{"formula": "Sr2RhSi", "sg": "Amm2, No. 38", "xc": "DFT-r2SCAN", "Drude plasma frequency [eV]": 3.53, "square root of the mean-square Fermi velocity [×10⁵ m/s]": 5.49, "product of resistivity and mean free path [×10⁻¹⁶ Ω m²]": 23.7, "ħω_p,min [eV]": 1.45, "maximum plasma energy ħω_p [eV]": 5.71, "resistivity scaling figure of merit ρλ for the best axis [×10⁻¹⁶ Ω m²]": 9.90}
{"formula": "RhIr2Ga4", "sg": "I4/mmm, No. 139", "xc": "DFT-r2SCAN", "Drude plasma frequency [eV]": 4.81, "square root of the mean-square Fermi velocity [×10⁵ m/s]": 5.95, "product of resistivity and mean free path [×10⁻¹⁶ Ω m²]": 13.6, "ħω_p,min [eV]": 4.14, "maximum plasma energy ħω_p [eV]": 5.11, "resistivity scaling figure of merit ρλ for the best axis [×10⁻¹⁶ Ω m²]": 12.1}